First-principles data

r2SCAN+rVV10 gives W3RhP2 (space group R-3m, #166) a theoretical band gap of 0.00 eV.